DFT results

| formula | system | theory | remark | lower bound on the transition state's imaginary frequency [cm-1] |
|---|---|---|---|---|
| a-SiO2 (1.4 free OH nm⁻²) | etch step (*O)SiF3 + HF(g) + H2O(g) → *OH + H2O(g) + SiF4(g) (HF breaking the last Si-O back bond, with H2O as the proton's relay; once the site has reacted with 2 HF), Si center with bond distances of 1.56, 1.57 and 1.58 Å to F and 1.59 Å to O before reaction, 1.59 Å bond cleaved, 1.45 nm² simulation cell | r2SCAN+rVV10 | one patch of a glass that a learned potential made; one site of one small amorphous model; the saddle covers only a later part of the step; the surface is metastable, as it has a lower form; so low a frequency is only rough | 105 |
| fluorine-passivated Si(100)-2×1 surface with one fluorine atom on each dimer atom | etch step F2(g) → F (on a further Si and a further Si) + F (on the site's neighbour Si), with the surface's Si-Si parted (the first reaction of F2 near the C-Si back bond of (*Si)2(*SiF)CF; C in place of the reacting Si atom), simulation cell of 1.18 nm² | r2SCAN+rVV10 | so low a frequency is only rough | 158 |
| otherwise hydrogen-terminated Si(110) surface | reaction Si2H5* + H* → SiH2* + SiH4(g) (elimination from an adsorbed fragment; the group's SiH3 leaves with the other site's H, and its Si atom bonds to that site) at two bonded surface atoms (Ge-Si2H5 and Ge-H), in-plane supercell area of 1.25 nm² | r2SCAN+rVV10 | so low a frequency is only rough | 136 |